Calculated properties

LiKO (space group Cmce, no. 64) by r2SCAN -> energy of formation -1.57 eV/atom